Calculated properties

Formula; Space group; Case; Functional; Remark; Result
Ag2Au; C2/m; -2.25% biaxial strain in (001), no Poisson relaxation; r2SCAN; -; "mean nearest-neighbour (NN) spacing 2.812 Å; shortest center-to-vertex distance in the Ag coordination polyhedron 2.812 Å; longest Ag bond length in the first coordination shell 2.900 Å"
NiPtNb2; I4/mmm; -; PBEsol; -; average volume per atom 14.9 A^3/atom
PdHfSrAs2; I-4m2; cell parameters taken from SrHfNiAs2; r2SCAN; without LO-TO splitting; highest Γ-point phonon frequency 222 cm^-1
Nb5Hf; C2/m; -; PBEsol; -; "mean density of states in a window of roughly ±0.2 eV centred on EF 1.435 states/eV per atom; isotropic shear modulus μ (Hill approximation) 31.12 GPa; E_Hill 87.83 GPa; Hill-averaged Poisson ratio 0.411; speed of sound (longitudinal, polycrystalline) 4.577 km s⁻¹; shear sound speed (polycrystalline) 1.778 km s⁻¹"
Ag2CdSnS3Se; Cm; -; HSE06; without LO-TO splitting; highest Γ-point phonon frequency 337 cm^-1
Pb3Sn3S2Se4; C2; biaxial ε∥ = -1%, (010) plane; r2SCAN+SOC; -; average volume per atom 27.4 A^3/atom
PbSi3CGe3; Pmm2; -; MACE-MPA-0 (machine-learned potential); -; average volume per atom 20.8 A^3/atom
PtTiTe4; P-3m1; -; r2SCAN+rVV10; without LO-TO splitting; highest Γ-point phonon frequency 265 cm^-1
AlZn2AgO4; I-42m; -; LDA; without LO-TO splitting; highest Γ-point phonon frequency 740 cm^-1
Al4AgNi2Co; P4/mmm; -; r2SCAN; -; average volume per atom 12.7 A^3/atom
Sc2GeO; P63/mmc; -; PBEsol; without LO-TO splitting; highest Γ-point phonon frequency 433 cm^-1
TiCs2Se3; Cmcm; biaxial ε∥ = -1%, (010) plane; PBEsol; -; "strain energy 0.929 meV per atom; mean biaxial stress (tension positive) -0.449 GPa"
InTi2HfB; P4/mmm; -; r2SCAN+SOC; -; formation energy -0.46 eV/atom
Zn2CdBe3S6; P3m1; -; r2SCAN; -; "mass density 3.595 g/cc; mean nearest-neighbour (NN) spacing 2.195 Å; unit-cell edge length a 3.657 Å; lattice parameter c 18.44 Å; average nearest-neighbor distance at the 4-coordinate S site 2.269 Å"
Zr4W4Al3Ga; Amm2; -; HSE12+SOC; -; theoretical band gap 0.00 eV
ZrHfLa2O7; Cm; under 5 GPa pressure; r2SCAN+D3(BJ)-ATM; -; "direction-averaged optical dielectric constant 4.808; long-wavelength index of refraction (isotropic average) 2.193"
TaVSn; Imma; -; r2SCAN+SOC; -; theoretical band gap 0.00 eV
ZnCdAl2Cl8; P1; -; r2SCAN+D3(BJ)-ATM; -; average volume per atom 26.4 A^3/atom
Al5W; R32; uniaxial strain ∥ [1-100]: +2.4%; EAM (force field); doubtful: it relaxed to a cell whose proportions differ from the given one's by over 8%; average volume per atom 17.2 A^3/atom
ZnCu2SiS2Se2; Fmm2; -; M06-HF; -; theoretical band gap 7.53 eV
Zn4Mg2Se5Te; P3; -; HSE06; -; average volume per atom 25.2 A^3/atom
Al2SSe2; Cc; -; r2SCAN+D3(BJ); -; "direction-averaged optical dielectric constant 5.088; long-wavelength index of refraction (isotropic average) 2.256"
Mg4Nb2PdAu5; I4/mmm; -; PBEsol; -; theoretical band gap 0.00 eV
Be4TeO3; P-43m; -; r2SCAN; -; average volume per atom 10.4 A^3/atom
MnSF; P3m1; -; rVV10; not the ground state; "c33 34.52 GPa; c44 5.72 GPa; highest spin moment of any atom 3.712 μ_B; isotropic shear modulus μ (Hill approximation) 7.15 GPa; E_Hill 20.20 GPa; Hill-averaged Poisson ratio 0.413"
TaHf3P; Pm-3m; -; WC; -; average volume per atom 21.4 A^3/atom
CaCs2I4; I4/mmm; -; PET-MAD-S 1.6 (machine-learned potential); -; wavenumber of the lowest-lying optical phonon at the Brillouin zone centre (negative if imaginary) 19.19 cm^-1
Sb6S3Se2Te4; Cm; under 3 GPa pressure; rVV10; -; "longest Te bond length in the first coordination shell 3.165 Å; volume strain εV -6.949 %"
AgCu2Gd3O6; C2/m; -; r2SCAN; -; electron band mass 0.66 m0
CuCaSb; P63/mmc; -; r2SCAN; without LO-TO splitting; highest Γ-point phonon frequency 225 cm^-1
Pd2Ti; I4/mmm; uniaxial strain ∥ [100]: +2%; vdW-DF2; without LO-TO splitting; highest Γ-point phonon frequency 189 cm^-1
TlCdAsSe; R3m; -; r2SCAN; -; "mass density 6.527 g/cc; mean nearest-neighbour (NN) spacing 2.666 Å; unit-cell edge length a 4.392 Å; lattice parameter c 21.50 Å; average nearest-neighbor distance at the 4-coordinate Tl site 2.697 Å"